formula & symmetry & case & theory & remark & result \\
\hline
N/Rh(100) with 13.9 N atoms nm⁻² adsorbed on the originally clean surface & - & reaction NH3(g) → N(surface) + 3/2 H2(g), 1.15 nm^2 surface supercell & r2SCAN+rVV10 & this method missed its lab check; a rebuilt layer, which a real surface needn't reach; its electronic state is in doubt; r2SCAN+rVV10's magnetism here may be an artefact & ΔE$_r$ averaged over coverage from 0 to this value 1.03 eV \\
monoclinic zirconium dioxide & P2$_1$/c & Si-Nb pair (Si$_\text{Zr}$–Nb$_\text{Zr}$), charge 0, C1 symmetry, atom: the defect's Si, with 4 O as neighbours & r2SCAN & - & ω$_E$ (stiffest axis, all other atoms clamped) 636 cm⁻¹; Einstein-oscillator wavenumber ν̃_E for one atom vibrating along its second-stiffest axis in an otherwise rigid lattice 609 cm⁻¹; Einstein wavenumber along the softest principal axis (all other atoms fixed) 502 cm⁻¹ \\
ordered AlSb$_{0.5}$As$_{0.5}$ & P-4m2 & substitutional Ba impurity at the Al site (Ba$_\text{Al}$), chemically ordered alloy & DD-RSH-CAM & spin-orbit coupling matters here, and is left out; this method missed its lab check & trap level E$_t$ − E$_v$ (+1/0) 0.20 eV; trap depth E$_c$ − E$_t$ (+1/0) 1.22 eV; trap level E$_t$ − E$_v$ (0/-1) 0.62 eV; trap depth E$_c$ − E$_t$ (0/-1) 0.80 eV \\
one Y adatom on free-standing monolayer 1H-MoS$_2$ with one Mo replaced by Nb & - & - & RPBE on r2SCAN+rVV10 geometries & the same calculation in r2SCAN+rVV10 missed its lab check & binding strength at the deepest site, measured from the isolated atom (positive if bound) 3.48 eV; E$_{TS}$ (through-sheet penetration, free atom = 0) 2.55 eV; energy at the most stable site relative to an adatom on the pristine sheet -1.68 eV; energy at the through-sheet saddle point with respect to an adatom on the defect-free sheet 4.35 eV \\
a-InGaZnO (In:Ga:Zn = 1:1:4) & - & Zn atom (with a share of the trapped electrons; neighbours O at 2.03, 2.06 and 2.06 Å; nearest metal Zn at 2.45 Å; 2.31 Å from the defect) at interstitial H (charge -1; as a hydroxyl; nearest metals Zn at 2.3 Å, Zn at 2.5 Å, Zn at 2.5 Å, Zn at 2.6 Å and Zn at 2.9 Å) & r2SCAN ΔSCF & not checked against measurements; a learned potential made the glass; metals trap two of the electrons, and in HSE06 such forms are almost never as stable as charge +1; includes a lasting rearrangement of the glass; without the cell's charged background, about 0.2 eV higher per unit of positive charge & XPS chemical shift ΔE$_b$ of the Zn 2p level relative to its mean in the defect-free film 0.28 eV \\
amorphous In-Zn oxide (In:Zn = 1:3) & - & O atom (bonded to 1 In and 2 Zn; 3.09 Å from the defect) at an O vacancy holding one H (charge -1; as H on metal; the missing O was bonded to 1 In and 3 Zn; nearest metals Zn at 1.5 Å, Zn at 1.9 Å, In at 2.2 Å, Zn at 2.7 Å and Zn at 2.9 Å) & LAK on r2SCAN geometries & such values missed their lab check; a learned potential made the glass; it may ionize in a larger cell; metals trap two of the electrons, and in HSE06 such forms are almost never as stable as charge +1 & NQCC C_Q for ¹⁷O 4.26 MHz \\
wurtzite aluminum nitride & P6$_3$mc & substitutional W impurity at the Al site (W$_\text{Al}$), charge -1, spin 2, about Cs symmetry, nucleus: Al with 4 N at 1.85 to 1.91 Å, 3.07 Å from the atom with the most spin & PBEsol on HSE06 geometries & sensitive to the k-mesh; the isotropic part lacks core polarization & isotropic ²⁷Al HFCC 9.13 MHz; b(²⁷Al) = (A$_∥$ − A$_{iso}$)/2 0.74 MHz \\
zinc-blende cadmium telluride & - & substitutional Pb impurity at the Cd site (Pb$_\text{Cd}$), net magnetization 1 μB (q = +1), 0 μB (q = 0) & HISS & such values missed their lab check & spectral width of the emission at T = 0 K (e⁻ capture, initial q = +1) 0.15 eV; emission FWHM at 0 K for hole capture in charge state 0 0.13 eV \\
alpha-cristobalite SiO$_2$ (101) surface carrying 4.9 × 10¹⁴ single silanols/cm² & - & band of the bend of OH bonded to Ge (one mode per cell) at the reacting site before the step Ge-O-H* + HfCl4 → Ge-O-HfCl3* + HCl (earlier: GeCl4 binds at O-H and loses Cl as HCl, then H2O replaces the grafted group's Cl with OH, releasing HCl (three times)), supercell cross-section 1.6 nm² & PBEsol & such values missed their lab check in r2SCAN+rVV10 & harm. freq. 1339 cm⁻¹ \\
a-InGaZnO (In:Ga:Zn = 5:1:6) & - & Zn atom (with a share of the trapped electrons; neighbours O at 1.97, 2.01 and 2.16 Å; nearest metal In at 2.71 Å; 1.57 Å from the defect) at an O vacancy (charge 0; the missing O was bonded to 3 In and 1 Zn; nearest metals Zn at 1.6 Å, In at 2.1 Å, In at 2.3 Å, In at 2.8 Å and In at 2.9 Å) & HSE06 ΔSCF on r2SCAN geometries & not checked against measurements; a learned potential made the glass & XPS chemical shift ΔE$_b$ of the Zn 2p level relative to its mean in the defect-free film 0.27 eV \\
α-beryllia & - & interstitial F diffusion, path: the lowest for long-range travel, charge +1 & r2SCAN & a rival form or path lies close; it may have changed its form; not checked against measurements & migration barrier E$_m$ (ε$_{biaxial}$ = -2%, (001) plane) 2.122 eV \\
Br loss from MoO$_2$Br$_2$* to give MoO$_2$Br* and Br* on the Si-terminated (110) facet of Mo$_3$Si already carrying 17.7 Mo adatoms per nm² & - & cell cross-section 1.35 nm^2 & rev-vdW-DF2 & this method missed its lab check on clean surfaces' barriers & transition-state energy referenced to the vapor-phase reactant -7.48 eV \\